Calculations on the band of the Hf-O stretch of OH bonded to Hf (one mode per cell) at the reacting site before the step Hf-O-H* + Hf(NMe2)4 → Hf-O-Hf(NMe2)3* + HNMe2 (earlier: HfCl4 binds at O-H and loses Cl as HCl, then H2O replaces the grafted group's Cl with OH, releasing HCl (three times)) on α-cristobalite SiO2(101) with 4.9 single silanols per nm² (1.6 nm² cell) with DFT (PBEsol) yield an average length of the bonds undergoing the stretching vibration of 1.915 angstrom. Calculations on a N dopant on an O site (N_O) in monoclinic HfO₂ (threefold O site, defect charge +4, 1 unpaired e⁻, N moved off the site, effectively an interstitial beside the vacated site) with DFT (PBEsol) yield an interatomic distance between N and the closest of the oxygen atoms neighboring it or its unrelaxed position of 1.35 angstrom, a N–O stretching force constant for the nearest O among the neighbors of N and of its initial site of 25.3 eV/Å², a 2nd shortest N–O distance, counting neighbors of N and of its unrelaxed position of 1.37 angstrom, a N–O stretching force constant for the 2nd nearest O atom among the neighbors of N and of its initial site of 19.5 eV/Å², an interatomic distance between N and the closest of the hafnium atoms neighboring it or its unrelaxed position of 2.30 angstrom and a N–Hf stretching force constant for the nearest Hf among the neighbors of N and of its initial site of 4.5 eV/Å². Calculations on the etch step (*N)2(*NH)SiF + HF(g) + H2O(g) → (*N)2SiF2···*NH2 + H2O(g) (HF adding across the Si-N back bond (to *NH), with H2O as the proton's relay; biaxially strained by -2%) on β-Si₃N₄(0001) with a mixed termination of 6.0 NH₂ nm⁻² and 6.0 NH nm⁻² (1.44 nm² surface cell) with HSE06-D3(BJ)//r2SCAN+rVV10 with a ωB97M-V cluster correction (remark: r2SCAN+rVV10 missed its lab check on barriers; other bonds change too) yield an intrinsic activation barrier (referenced to the adsorbed reactants) of 1.50 eV, a barrier height relative to the separated reactants of 0.25 eV, a reverse barrier from an intermediate of 0.92 eV and a max(E_later − E_earlier) over all pairs of states on the reaction pathway, desorption included of 1.57 eV. Calculations on the gas-phase ion-pair formation e⁻ + Nb(NtBu)Br → Nb(NtBu)⁺ + Br⁻ + e⁻ with CCSD(T)//ωB97X-D3(BJ) (remark: not checked against measurements; some of this molecule's thresholds have a large triples correction) yield a thermochemical onset at 0 K of 7.34 eV. With DFT (r2SCAN), we obtain for interstitial Br (Brᵢ) in RuAl (Pm3̄m, No. 221) (preferred site, Br with 2 Al and 4 Ru as neighbors, host Al displaced from regular lattice positions) a minimum Br-Al distance of 2.20 angstrom, a minimum Br-Ru distance of 2.32 angstrom and a distance from Br to the nearest ideal Al lattice site (vacant) of 1.49 angstrom. With DFT (r2SCAN), we obtain for a Zn atom (with a share of the trapped electrons; neighbours O at 1.92, 2.22 and 2.30 Å; nearest metal Zn at 2.39 Å; 1.66 Å from the defect) at an O vacancy holding one H (charge -1; as H on metal; the missing O was bonded to 1 Ga and 3 Zn; nearest metals Zn at 1.7 Å, Ga at 1.7 Å, Zn at 1.8 Å, Zn at 2.1 Å and Zn at 3.7 Å) in amorphous Ga-Zn-O with Ga:Zn = 1:1 (remark: a learned potential made the glass; it may ionize in a larger cell; metals trap two of the electrons) an increase in s-electron count within the atomic sphere relative to the same atom without the defect of 0.13. Calculations on Sc on Hf's site next to a vacancy of O in HfZrO4 (Pc) (polar orthorhombic phase, Hf and Zr in alternate (001) planes, charge +2, spin 1/2, on the O site with 2 Hf and 1 Zr at a mean 2.11 Å, about C1 symmetry, nucleus: O with 1 Hf at 2.06 Å, 1 Sc at 2.10 Å and 1 Zr at 2.20 Å, 2.72 Å from the atom with the most spin) with r2SCAN on HSE06 geometries yield a net unpaired spin inside the atomic Voronoi polyhedron of 0.030 electrons. Calculations on the reaction Pd* + 2 Cl* + 2 CF3COOH(g) → Pd vacancy + Pd(CF3COO)2(g) + 2 HCl(g) at a top Pd atom (originally bonded to 4 Cl) on (110) facet of α-PdCl₂ (1.55 nm² surface cell) with rev-vdW-DF2//r2SCAN+rVV10 (remark: r2SCAN+rVV10 missed its lab check on which materials etch) yield an overall reaction energy, normalised to the number of atoms removed of 4.29 eV. With LAK ΔSCF on r2SCAN geometries, we obtain for a Zn atom (neighbours O at 1.91, 1.96, 2.02 and 2.05 Å; nearest metal Ga at 2.72 Å) in amorphous Ga-Zn-O with Ga:Zn = 5:1 (pristine structure from quench run 6) (remark: not checked against measurements; a learned potential made the glass) a Zn 2p XPS binding energy shift vs. the mean over Zn atoms in the defect-free film of 0.01 eV. Calculations on a surface W atom (bonded to 2 O and 10 W, and to O and Ru of the adsorbate; 1.0 Å below the adsorbate-free surface's top heavy atom; W-O 2.07 to 2.08 Å, W-W 2.66 to 3.57 Å, W-adsorbate O 2.15 Å, W-adsorbate Ru 2.54 Å) beside reacted RuO4 (split into O2Ru (on W) and 2 × O (on W)) on W(110), with half a layer of O in threefold hollows (2×1) (coverage 0.88 per nm²) with r2SCAN ΔSCF on r2SCAN+rVV10 geometries (remark: its lab check passed, but had no case like this; other products may be lower) yield a W 4f7/2 core-level binding energy relative to EF (calibrated against one experimental peak) of 31.76 eV, a W 4f7/2 CLS relative to the substrate component of 0.37 eV, an initial-state W 4f7/2 chemical shift referenced to the substrate signal of 0.42 eV and a final-state contribution to the W 4f7/2 core-level shift relative to the substrate peak of -0.05 eV. With r2SCAN+rVV10, we obtain for a CuInP₂S₆-type monolayer of CuInP₂Se₆ (at +4% biaxial strain, uniform polarization reversal at fixed lattice, starting with the dipole pointing up, s is the path length over all atoms) (remark: not checked against measurements) an energy relative to the starting structure at path length s = 0.39 Å of 39.5 meV per 10-atom cell, an energy relative to the starting structure at path length s = 0.76 Å of 111.4 meV per 10-atom cell, an energy relative to the starting structure at path length s = 1.28 Å of 136.5 meV per 10-atom cell, an energy relative to the starting structure at path length s = 1.63 Å of 133.3 meV per 10-atom cell, an energy relative to the starting structure at path length s = 2.07 Å of 128.1 meV per 10-atom cell and an energy relative to the starting structure at path length s = 2.48 Å of 120.6 meV per 10-atom cell. Calculations on an undercoordinated Si atom with three O neighbours near the interface in model 4 of SiO₂ on Si(001) (3.3 Å into the amorphous SiO2 from interface 1, total charge 0, reaction: Si• + H2O → Si-OH + H) with r2SCAN+rVV10 (remark: one path at one site in one model; the bonds that change differ from those named; only one step of a longer route, starting from an intermediate; not checked against measurements) yield a final-state energy relative to the isolated neutral dangling bond and gas-phase H₂O of -0.86 eV. With ωB97X-D3(BJ), we obtain for the transition state of the gas-phase reaction CoCp2 + C6H5OH → Co(OC6H5)Cp + CpH (quartet path; second reactant: a molecular model of a phenolic hydroxyl; surface modeled: an oxidised carbon mask, or a resist) an interatomic distance R(H-C) of the incipient bond of 1.32 angstrom and a Mayer bond order of the forming H-C bond of 0.54. Calculations on an In atom (neighbours O at 2.07, 2.08, 2.12, 2.24 and 2.34 Å; nearest metal Zn at 3.00 Å; 2.47 Å from the defect) at an O vacancy with one H 3.5 Å away (charge 0; as H on metal; the missing O was bonded to 2 In, 1 Ga and 1 Zn; the metals nearest to the vacant site are Zn at 1.9 Å, In at 1.9 Å, Zn at 2.7 Å, In at 2.7 Å and In at 3.5 Å) in a-InGaZnO (In:Ga:Zn = 4:1:1) with LAK on r2SCAN geometries (remark: not checked against measurements; a learned potential made the glass; it may ionize in a larger cell; the isotropic part lacks core polarization; this form is never the stable one in HSE06) yield an isotropic hyperfine constant A_iso of ¹¹⁵In of 49.2 MHz, a smallest-magnitude principal value of the ¹¹⁵In hyperfine tensor of 45.4 MHz, an intermediate-magnitude principal value of the ¹¹⁵In hyperfine tensor of 46.1 MHz and a largest-magnitude principal value of the ¹¹⁵In hyperfine tensor of 56.2 MHz. Calculations on amorphous Ru72W18C10 (melt-quenched) with DFT (PBEsol) (remark: one sample is partly crystalline; a learned potential made the glass) yield a typical dNN(C–C) of 3.48 angstrom, a typical nearest-neighbour distance from C to W of 2.18 angstrom, a typical nearest-neighbour distance from C to Ru of 2.01 angstrom, a typical dNN(W–W) of 2.84 angstrom, a typical nearest-neighbour distance from W to Ru of 2.53 angstrom and a typical dNN(Ru–Ru) of 2.55 angstrom. Calculations on Hf₀.₅Zr₀.₅O₂ with the monoclinic P21/c structure and dual cation substitution by Ba (3.12%) and W (3.12%) (zero pressure, one Hf₁₅Zr₁₅BaWO₆₄ SQS) with hybrid DFT (HSE06) (remark: not checked against measurements) yield a calculated energy gap (counting any defect levels) of 3.62 eV. With PBE0-D3(BJ)/SMD//B3LYP-D4 with no outer waters, we obtain for the aqueous conversion of [Sc(C2H5O7P2)(H2O)4] (pentagonal bipyramidal, singlet, ligand bound by 3 phosphoryl O, protonated at alcohol O and phosphoryl O) to [Sc(C2H5O7P2)(H2O)6] (square antiprismatic, singlet, ligand bound by 2 phosphoryl O, protonated at alcohol O and phosphoryl O) (balanced by liquid water; ligand, in any protonation state: 1-hydroxyethane-1,1-diphosphonate) (remark: not checked against measurements) a standard Gibbs energy change (ΔG°, 25 °C) of 23.9 kJ/mol. Calculations on the product complex (PC) for the ligand exchange HfF₄(g) + In(CH₃)₃(g) → Hf(CH₃)F₃(g) + In(CH₃)₂F(g) (singlet state) with ωB97X-D3(BJ) yield a Hf-F bond length (bond that breaks during the reaction) of 2.09 angstrom, a Mayer bond order of the Hf–F bond broken in the reaction of 0.52, an In-C bond length (bond that breaks during the reaction) of 4.38 angstrom, a Mayer bond order of the In–C bond broken in the reaction of 0.00, a hafnium–carbon distance for the bond that the reaction forms of 2.20 angstrom and a Mayer bond order of the new Hf–C bond made by the reaction of 1.05. Calculations on a C atom (in C6H5S; bonded to H and 2 C, and to Co of the surface; C-C 1.43 to 1.44 Å, C-surface Co 2.32 Å; one of 2 alike) of reacted PhSH (split into C6H5S (on Co) and H (on Co)) on pristine Co(0001) (θ = 1.19 nm⁻²) with r2SCAN ΔSCF on r2SCAN+rVV10 geometries (remark: not checked against measurements; other products may be lower) yield a core-level C 1s binding-energy shift (relative to C bonded to H and 2 C in gaseous PhSH, C-C 1.39 to 1.40 Å, after adding the adsorbate-free surface's work function) of -0.58 eV, an initial-state part of the C 1s shift (relative to C bonded to H and 2 C in gaseous PhSH, C-C 1.39 to 1.40 Å, after adding the adsorbate-free surface's work function) of 2.18 eV and a final-state (screening) part of the C 1s shift (relative to C bonded to H and 2 C in gaseous PhSH, C-C 1.39 to 1.40 Å, after adding the adsorbate-free surface's work function) of -2.76 eV. With TASK, we obtain for C substituting for O, with H added, near the a-Al₂O₃/a-In₃GaZn₂O₈ interface (distance from interface 1 into the amorphous Al₂O₃: 0.3 Å) (remark: one site in one model; shallow levels aren't counted; the passivant doesn't stay bonded at the defect; includes a wider rearrangement of the stack; its depth differs with its charge) a stable charge state at the a-In₃GaZn₂O₈ VBM of 7 e and a charge state of lowest formation energy at the conduction band minimum of amorphous In₃GaZn₂O₈ of 3 e. Calculations on an added Co atom in a-TiSi₂O₆ (q = +1, midgap Fermi level, mean over the most stable site in each supercell) with DD-PBE0 on r2SCAN geometries (remark: not checked against measurements; a learned potential made the glass; charge or spin leaves the guest in some cells; the glass settled further in some cells; this method may prefer other sites) yield a formation energy with μ_Co set to the energy of an isolated Co atom of -3.62 eV. With LAK on r2SCAN geometries, we obtain for a Zn atom (bonded to 4 O; to 3 O without the defect; 3.46 Å from the defect) at an O vacancy holding one H (charge +1; as H on metal; the missing O was bonded to 2 Ga and 1 Zn; nearest metals Ga at 1.9 Å, Ga at 2.0 Å, Zn at 2.6 Å, Zn at 3.0 Å and Zn at 3.4 Å) in amorphous Ga-Zn-O with Ga:Zn = 1:5 (remark: such values missed their lab check; a learned potential made the glass; the sign means little, as η is near 1) a C_Q (e²qQ/h) of ⁶⁷Zn of 36.8 MHz. Calculations on the reaction O(surface) + F2(g) → 2 F(surface) + 1/2 O2(g) on initially clean rutile SnO₂(110) with 0.8 O atoms per nm² each replaced by 2 F atoms (1.29 nm² surface cell) with rev-vdW-DF2//r2SCAN+rVV10 (remark: not checked against measurements; sensitive to the slab's thickness) yield a mean reaction energy between zero coverage and this coverage of -4.79 eV. With LAK with a full core hole on r2SCAN geometries, we obtain for an O atom (neighbours In at 2.04 Å (which has 4 O), In at 2.07 Å (5 O), In at 2.13 Å (5 O); 2.83 Å from the defect) at an O vacancy (charge +2; the missing O was bonded to 3 In; nearest metals In at 2.3 Å, In at 2.4 Å, In at 3.3 Å, In at 3.4 Å and In at 4.0 Å) in In₂O₃ with an amorphous structure (spectrum broadened by 1 eV, photon energies calibrated using the experimental ZnO peak) (remark: not checked against measurements; a learned potential made the glass; includes a lasting rearrangement of the glass) an absolute height of the 1st of 3 peaks in the oxygen K-edge absorption spectrum of 1.20 Mb, an O K-edge absorption cross section at the 2nd of 3 peaks of 0.62 Mb and a σ_abs at the 3rd of 3 O K-edge peaks of 0.48 Mb. With HSE06 ΔSCF on r2SCAN+rVV10 geometries, we obtain for a C atom (in a molecule with no bond to the surface; bonded to 2 H and 2 C; one of 2 alike) of intact adsorbed BuOH on hydroxylated α-Al2O3(0001), with 15.3 bridging OH per nm² (coverage 0.73 per nm²) (remark: not checked against measurements) a core-level C 1s binding-energy shift (relative to C bonded to 2 H and 2 C in gaseous BuOH, a mean over 2 such atoms) of -0.89 eV. Calculations on the nearest metal to an H on metal at an O vacancy holding one H (charge -1; with two electrons trapped on metals) in amorphous Ga-Zn-O with Ga:Zn = 1:2 with LAK on r2SCAN geometries (remark: such values missed their lab check; a learned potential made the glass; some sites may ionize in a larger cell; some sites include a lasting rearrangement of the glass; most sites are probably less stable than at charge +1) yield a ⁶⁷Zn QCC magnitude (C_Q), avg. of 13 sites where the metal is Zn of 25.6 MHz, a minimum magnitude of the ⁶⁷Zn quadrupolar coupling constant C_Q over 13 sites where that atom is Zn of 7.2 MHz, a maximum absolute nuclear quadrupole coupling constant C_Q of zinc-67 among 13 sites where that atom is zinc of 56.2 MHz, a site-to-site variation in the absolute ⁶⁷Zn quadrupole coupling constant C_Q (1σ, 13 zinc sites) of 13.2 MHz, a ⁷¹Ga nuclear quadrupole coupling constant C_Q (mean absolute value, 10 sites with Ga in that position) of 21.7 MHz and a minimum magnitude of C_Q(⁷¹Ga) over 10 such Ga sites of 11.6 MHz. Calculations on a substitutional W dopant (W_Si) in Si (defect charge -1, spin moment 1 μB, 1×10²⁰ defects per cm³, phonon-electron scattering not included) with HSE06 (partly with r2SCAN force constants) + T-matrix and Boltzmann transport (remark: the same calculation in r2SCAN missed its lab check on dopants that give free carriers; leaves out scattering by the defect's spin or reorientation; from a small supercell, whose images affect the defect strongly; the force constants are rough) yield a lattice thermal conductivity κL at 200 K of 74.7 W m⁻¹ K⁻¹, a lattice thermal conductivity κL at 400 K of 47.2 W m⁻¹ K⁻¹ and a lattice thermal conductivity κL at 600 K of 35.5 W m⁻¹ K⁻¹. With harmonic transition-state theory on RPBE//rev-vdW-DF2, we obtain for the reaction Al(iPr-amd)(C2H5)2* → Al(iPr-amd)(C2H5)* + C2H5* on Al-terminated NiAl(100) (iPr-amd: N,N'-diisopropylacetamidinate) (remark: a bond is so stretched that an adsorbate may be little more than its pieces; the reactant is unbound in this method, so this means little) a log10 of the forward rate constant in s⁻¹ at 200 °C of 9.9, a log10 of the forward rate constant in s⁻¹ at 300 °C of 10.3 and a log10 of the forward rate constant in s⁻¹ at 400 °C of 10.6. With hybrid DFT (HSE06), we obtain for a Sb dopant on a Zn site (Sb_Zn) in ZnTe (N↑ − N↓ equivalent to 0 μB at q = +1 and 1 μB at q = 0) a configuration-coordinate difference ΔQ between the q = +1 and q = 0 equilibrium geometries of 11.43 amu^½ Å and a largest single-atom relaxation between charge states +1 and 0 of 0.86 angstrom. Calculations on a P-3m1 hexagonal La₂O₃ (112̄0) film, free-standing, 7 cation layers (indices defined for lattice constants 3.9, 3.9, 6.1 Å, nothing adsorbed) with HSE06 on r2SCAN+rVV10 geometries (remark: not checked against measurements; the k-mesh can miss a band edge) yield a bulk-referenced electron affinity (average of the two surfaces) of -0.41 eV. With PBE0-D3(BJ)//ωB97X-D3(BJ), we obtain for gaseous Fe(C2Me2)(CO)4 (name: (2-butyne)tetracarbonyliron) (remark: not checked against measurements; the double hybrid and the other functionals disagree) an ionization energy without geometry relaxation of 7.84 eV, an AIE of 6.99 eV and an AEA (anion consists of loosely bound fragments) of 1.27 eV. With HSE06 on r2SCAN geometries, we obtain for an O atom (bonded to 2 In and 2 Zn; 2.81 Å from the defect) at interstitial H (charge -1; as H on metal; nearest metals In at 1.9 Å, In at 1.9 Å, In at 2.5 Å, In at 3.1 Å and In at 3.4 Å) in amorphous In-Zn-O with In:Zn = 2:1 (remark: such values missed their lab check; a learned potential made the glass; the structure isn't a minimum in HSE06; usually not the lowest form at this charge; includes a lasting rearrangement of the glass) a NQCC C_Q for ¹⁷O of -2.69 MHz.